At the TASK level, Ga3PAs2 in I-4m2 shows a theoretical min. direct gap of 2.090 eV. At the PET-OMat-S (machine-learned potential) level, zinc blende SiGe in F-43m ([110] axis strained uniaxially by +2.25%) shows a Tr(κ_L)/3 at 300 K of 102.9 W/(m K) and a direction-averaged lattice contribution to the thermal conductivity at 300 K with every element isotopically pure of 144.4 W/(m K). At the SevenNet-0 (machine-learned potential) level, rhombohedral La2YScO6 in R3 shows a mean atomic volume of 15.5 Å³ per atom. According to DFT (r2SCAN), rhombohedral LaAlO3 (shear strain of +0.75% between the [1-100] and [11-20] directions) has a mean NN distance of 2.024 angstrom.